Calculations on Sr (single atom) / free-standing pristine 1L GaSe (where it lands) with r²SCAN+rVV10 yield a q$_{Bader}$(Sr) of 1.53 e, a m$_{Hirshfeld}$(Sr) of 0.00 Bohr magnetons, a total spin moment M$_{tot}$ of 0.0 Bohr magnetons, a shortest strontium–selenium distance of 2.85 Å and a shortest strontium–gallium distance of 3.36 Å.
Calculations on a Sr–Y defect pair (Sr$_{Hf}$–Y$_{Hf}$) in ordered Hf$_{0.5}$Zr$_{0.5}$O$_{2}$ in Pc (polar orthorhombic phase, Hf and Zr in alternate (001) planes, charge -1, atom: Sr with 8 O at 2.33 to 3.00 Å, part of the defect) with DFT-r2SCAN yield a net Bader charge on Sr in the ground state of 1.60 e.